{"formula": "Si0.5Ge0.5(100), with OH on each dimer's Si and H on its Ge, on alternate sides of the row", "case": "surface Si atom (bonded to 3 Ge, and to O of the adsorbate; 2.7 Å below the adsorbate-free surface's top heavy atom) beside reacted N2O (split into N2 (with no bond to the surface) and O (on Si)), coverage 0.82 per nm²", "xc": "PBEsol ΔSCF on r2SCAN+rVV10 geometries", "remark": "one random arrangement of the alloy; other products may be lower", "binding energy E_b of the silicon 2p3/2 level with respect to the vacuum level of the surface without adsorbates (calibrated to one measured line) [eV]": 104.55, "XPS chemical shift of Si 2p3/2 from the substrate component [eV]": 0.79}
{"formula": "Si(100)-(2×1):F with F–Si–Si–F dimers", "case": "surface Si atom (bonded to 3 Si, and to N of the adsorbate; 1.4 Å below the adsorbate-free surface's top heavy atom) beside reacted ZrCp(NMe2)3 (split into C9H17FN2Zr (with F from the slab, on F) and C2H6N (on Si)), coverage 0.85 per nm²", "xc": "PBEsol ΔSCF on r2SCAN+rVV10 geometries", "remark": "its lab check passed, but had no case like this; other products may be lower; less sure, as electrons probably drifted into a level that the hole pulls down", "binding energy E_b of the silicon 2p3/2 level with respect to the vacuum level of the surface without adsorbates (calibrated to one measured line) [eV]": 106.06, "XPS chemical shift of Si 2p3/2 from the substrate component [eV]": 0.43}
{"formula": "amorphous Si₃N₄ terminated with 4.3 F and 4.3 NH per nm²", "case": "surface Si atom (bonded to 4 N, and to N of the adsorbate; 1.5 Å below the adsorbate-free surface's top heavy atom) beside intact adsorbed HNMe2, coverage 0.86 per nm²", "xc": "PBEsol ΔSCF on r2SCAN+rVV10 geometries", "remark": "its lab check passed, but had no case like this; one small patch, and a learned potential made the glass; the surface is metastable, as it has a lower form", "binding energy E_b of the silicon 2p3/2 level with respect to the vacuum level of the surface without adsorbates (calibrated to one measured line) [eV]": 106.90, "XPS chemical shift of Si 2p3/2 from the substrate component [eV]": 0.04}
{"formula": "dehydrated amorphous SiO₂ with strained, exposed Si sites and 1.4 free OH/nm²", "case": "surface Si atom (bonded to 4 O, and to Cl of the adsorbate; 1.4 Å below the adsorbate-free surface's top heavy atom) beside intact adsorbed HfCp2Cl2, coverage 0.69 per nm²", "xc": "HSE06 ΔSCF on r2SCAN+rVV10 geometries", "remark": "its lab check passed, but had no case like this; one small patch, and a learned potential made the glass; the surface is metastable, as it has a lower form", "binding energy E_b of the silicon 2p3/2 level with respect to the vacuum level of the surface without adsorbates (calibrated to one measured line) [eV]": 109.63, "XPS chemical shift of Si 2p3/2 from the substrate component [eV]": 0.78}